{"formula": "TiSi₇C₈", "sg": "F-43m", "xc": "r²SCAN+rVV10", "net magnetization [μ_B/atom]": 0.00}
{"formula": "La12Ir5OsO36", "sg": "P-1", "xc": "r²SCAN", "net magnetization [μ_B/atom]": 0.02}
{"formula": "Ba₂SrNdRu₂Ta₂O₁₂", "sg": "P4₂/nnm", "xc": "r²SCAN", "remark": "4f moments left out; the magnetic order is undecided", "net magnetization [μ_B/atom]": 0.05}
{"formula": "Zr25Pd3Ge12", "sg": "P-31m", "xc": "r²SCAN", "net magnetization [μ_B/atom]": 0.00}
{"formula": "Tl₃CrSe₃", "sg": "P2₁/m", "xc": "r²SCAN+rVV10", "net magnetization [μ_B/atom]": 0.00}
{"formula": "K₂CeHgF₈", "sg": "P4/n", "xc": "r²SCAN", "net magnetization [μ_B/atom]": 0.00}
{"formula": "Ta₄BC₃", "sg": "Cmcm", "xc": "r²SCAN", "net magnetization [μ_B/atom]": 0.00}
{"formula": "RaZn₇Sc₁₅GaO₃₂", "sg": "Cm", "xc": "r²SCANh", "net magnetization [μ_B/atom]": 0.00}
{"formula": "TiGe3O8", "sg": "P3121", "xc": "HSE", "net magnetization [μ_B/atom]": 0.00}
{"formula": "Hf2PS2", "sg": "R-3m", "xc": "r²SCAN+rVV10", "net magnetization [μ_B/atom]": 0.00}
{"formula": "FeCo4Al3", "sg": "P4/mmm", "xc": "r²SCAN", "remark": "the magnetic order is undecided", "net magnetization [μ_B/atom]": 0.68}
{"formula": "AgTcO3", "sg": "F-43m", "xc": "r²SCAN", "net magnetization [μ_B/atom]": 0.00}